Simulation summary

According to DD-r2SCANH with spin-orbit coupling, monoclinic aluminum niobate (space group C2/m) has an excess of the least direct gap over the band gap by DD-r2SCANH of 0.24 eV. According to DD-r2SCANH with spin-orbit coupling, BiK2S2 (space group P-1) has an excess of the least direct gap over the band gap by DD-r2SCANH of 0.04 eV. At the DD-r2SCANH with spin-orbit coupling level, Th6BeSr6F30 (space group R-3) shows an excess of the least direct gap over the band gap by DD-r2SCANH of 0.04 eV. At the DD-r2SCANH with spin-orbit coupling level, WCuCsTe4 (space group I-4) shows an excess of the least direct gap over the band gap by DD-r2SCANH of 0.40 eV. According to DD-r2SCANH with spin-orbit coupling, ZrTeO5 (space group C2/c) has an excess of the least direct gap over the band gap by DD-r2SCANH of 0.45 eV. At the DD-r2SCANH with spin-orbit coupling level, GaCsH3 (space group P-1) shows an excess of the least direct gap over the band gap by DD-r2SCANH of 0.10 eV. According to DD-r2SCANH with spin-orbit coupling, PbCs2Se2 (space group P2_1/c) has an excess of the least direct gap over the band gap by DD-r2SCANH of 0.02 eV. At the DD-r2SCANH with spin-orbit coupling level, Ba4Al6O14 (space group Cmc2_1) shows an excess of the least direct gap over the band gap by DD-r2SCANH of 0.00 eV. According to DD-r2SCANH with spin-orbit coupling, ordered Rb0.5K0.5Si (space group I4_1/acd) has an excess of the least direct gap over the band gap by DD-r2SCANH of 0.19 eV. At the DD-r2SCANH with spin-orbit coupling level, bismuth tetratitanate (Bi2Ti4O11) (space group C2/c) shows an excess of the least direct gap over the band gap by DD-r2SCANH of 0.38 eV. At the DD-r2SCANH with spin-orbit coupling level, KSr4Al3B6O18 (space group R-3) shows an excess of the least direct gap over the band gap by DD-r2SCANH of 0.00 eV. According to DD-r2SCANH with spin-orbit coupling, chalcopyrite cadmium tin phosphide (space group I-42d) has an excess of the least direct gap over the band gap by DD-r2SCANH of 0.00 eV. At the DD-r2SCANH level, LiSmS2 (space group C2/m) (remark: 4f levels left out) shows an excess of the least direct gap over the band gap by DD-r2SCANH of 0.08 eV. At the DD-r2SCANH with spin-orbit coupling level, alpha-quartz-type GaAsO4 (space group P3121) shows an excess of the least direct gap over the band gap by DD-r2SCANH of 0.09 eV. At the DD-r2SCANH with spin-orbit coupling level, Zn3Te2Se (space group Cc) shows an excess of the least direct gap over the band gap by DD-r2SCANH of 0.00 eV. At the DD-r2SCANH with spin-orbit coupling level, GaNaRb2F6 (space group Fm-3m) shows an excess of the least direct gap over the band gap by DD-r2SCANH of 0.00 eV. At the DD-r2SCANH with spin-orbit coupling level, cubic antiperovskite BiSr3N shows an excess of the least direct gap over the band gap by DD-r2SCANH of 0.00 eV. At the DD-r2SCANH with spin-orbit coupling level, Cs4PdTe2Br2 (space group Cmmm) shows an excess of the least direct gap over the band gap by DD-r2SCANH of 0.88 eV. According to DD-r2SCANH with spin-orbit coupling, SnCdS2 (space group R-3m) has an excess of the least direct gap over the band gap by DD-r2SCANH of 0.47 eV. At the DD-r2SCANH with spin-orbit coupling level, GaCuSi2P4 (space group I-42m) shows an excess of the least direct gap over the band gap by DD-r2SCANH of 0.10 eV. According to DD-r2SCANH with spin-orbit coupling, SrCa2Al2N4 (space group Pnna) has an excess of the least direct gap over the band gap by DD-r2SCANH of 0.00 eV. At the DD-r2SCANH with spin-orbit coupling level, Al3Ga5GeO14 (space group R3) shows an excess of the least direct gap over the band gap by DD-r2SCANH of 0.08 eV. At the DD-r2SCANH with spin-orbit coupling level, GaZn2SbN4 (space group Pc) shows an excess of the least direct gap over the band gap by DD-r2SCANH of 0.00 eV. According to DD-r2SCANH with spin-orbit coupling, NbRbSe2 (space group P6_3/mmc) has an excess of the least direct gap over the band gap by DD-r2SCANH of 0.23 eV. At the DD-r2SCANH with spin-orbit coupling level, ordered Hf0.5Ti0.5O2 (space group P2/c) shows an excess of the least direct gap over the band gap by DD-r2SCANH of 0.04 eV. According to DD-r2SCANH with spin-orbit coupling, CuSr4SbTe3 (space group P6_3/mmc) has an excess of the least direct gap over the band gap by DD-r2SCANH of 0.76 eV. At the DD-r2SCANH level, silica sodalite (SiO2) shows an excess of the least direct gap over the band gap by DD-r2SCANH of 0.00 eV. According to DD-r2SCANH, Sm4H4O21Se4 (space group P1) (remark: 4f levels left out) has an excess of the least direct gap over the band gap by DD-r2SCANH of 0.08 eV. According to DD-r2SCANH with spin-orbit coupling, W7Sb4S14 (space group P-3) has an excess of the least direct gap over the band gap by DD-r2SCANH of 0.15 eV. According to DD-r2SCANH with spin-orbit coupling, Ti3La2O9 (space group I4/mcm) has an excess of the least direct gap over the band gap by DD-r2SCANH of 0.00 eV. At the DD-r2SCANH with spin-orbit coupling level, ordered Ga1.5Al0.5O3 (space group R-3) shows an excess of the least direct gap over the band gap by DD-r2SCANH of 0.13 eV. According to DD-r2SCANH with spin-orbit coupling, chalcopyrite copper indium sulfide has an excess of the least direct gap over the band gap by DD-r2SCANH of 0.00 eV.